With r2SCAN on HSE06 geometries, we obtain for F on O's site next to N on O's site in monoclinic ZrO2 in P21/c (charge -1, spin 1/2, on the O site with 4 Zr at a mean 2.21 Å and the O site with 3 Zr at a mean 2.09 Å, about C1 symmetry, nucleus: O with 4 Zr at 2.14 to 2.30 Å, 2.14 Å from the atom with the most spin) a ¹⁷O quadrupolar coupling constant C_Q of 0.29 MHz and a spin density integrated over the atom's Voronoi cell of 0.070 electrons.
With HSE06 (partly with r2SCAN force constants) + T-matrix and Boltzmann transport, we obtain for substitutional Ca in cubic C in Fd-3m (defect charge +2, spin moment 2 μ_B, concentration 1·10²⁰ cm⁻³, neglecting scattering by free electrons and holes) (remark: the same calculation in r2SCAN missed its lab check on dopants that give free carriers; leaves out scattering by the defect's spin or reorientation; rough, as its spin state depends on the k-points) an average defect scattering rate of 4 THz phonons from mass contrast alone of 0.25 ns⁻¹, an average defect scattering rate of 6 THz phonons from mass contrast alone of 1.6 ns⁻¹, an average defect scattering rate of 8 THz phonons from mass contrast alone of 7.5 ns⁻¹, an average defect scattering rate of 12 THz phonons from mass contrast alone of 140 ns⁻¹, an average defect scattering rate of 16 THz phonons from mass contrast alone of 130 ns⁻¹ and an average defect scattering rate of 24 THz phonons from mass contrast alone of 69 ns⁻¹.
With HSE06 ΔSCF, we obtain for an O atom (bonded to 1 Al at 1.75 Å and 2 Hf at 2.10 to 2.13 Å; at the interface) in a stack of orthorhombic HfO2(100) slab supported on non-crystalline Al2O3 (remark: atoms' shifts narrowly missed their lab check; one small model of the interface) a core-level O 1s binding-energy shift (relative to the mean line inside the atom's own layer) of -0.83 eV.
With optB88-vdW//rev-vdW-DF2, we obtain for the reaction WO2Cl2* → WO2Cl* + Cl* on Si-terminated tetragonal WSi2(112) precovered with 5.6 I per nm² (1.24 nm² cell) (remark: the same calculation in rev-vdW-DF2 missed its lab check on clean surfaces' barriers; the surface itself rearranges; the layer rearranges into a lower form than its reference; an adsorbed state may be short-lived; the saddle has no imaginary mode on a rigid slab; counts from the reactant's rearranged layer; the top may be too high, as its layer is in a higher form than the reactant's; may include a further rebuilding of the surface) a transition-state energy relative to the adsorbed reactant of 0.52 eV.